Simulation summary

amorphous GeSe, reaction Ge-Ge + CH3OH → Ge-OCH3 + H-Ge of one molecule with one Ge-Ge bond, at one 2.6 Å bond picked as typical, with the attacked Ge bonded to 3 Se and 1 Ge, and the leaving Ge to 2 Se and 1 Ge at angles of 94° and 103° to the bond, in the product | r²SCAN+rVV10 (remark: a learned potential made the glass; the attacked bond doesn't fully break) | Bader charge of the attacked Ge: 1.14 e | Bader charge of the leaving Ge: 0.80 e | Bader charge of the molecule's O: -1.20 e | Bader charge of the transferred H: -0.28 e
vitreous GeSe₂, reaction Ge-Se + HBr → Ge-Br + H-Se of one molecule with one Ge-Se bond, at one 2.36 Å bond picked as typical, with the attacked Ge bonded to 4 Se, and the leaving Se to 2 Ge at an angle of 102° to the bond, in the product | r²SCAN+rVV10 (remark: a learned potential made the glass) | Bader charge of the attacked Ge: 1.08 e | Bader charge of the leaving Se: -0.18 e | Bader charge of the molecule's Br: -0.44 e | Bader charge of the transferred H: -0.02 e
vitreous GeS₂, reaction Ge-S + H2S → Ge-SH + H-S of one molecule with one Ge-S bond, at one 2.14 Å bond picked for a low transition state, with the attacked Ge bonded to 3 S, and the leaving S to 2 Ge at an angle of 100° to the bond, with the molecule beside it, before it reacts | r²SCAN+rVV10 (remark: a learned potential made the glass) | Bader charge of the attacked Ge: 1.38 e | Bader charge of the leaving S: -0.72 e | Bader charge of the molecule's S: 0.02 e | Bader charge of the transferred H: 0.12 e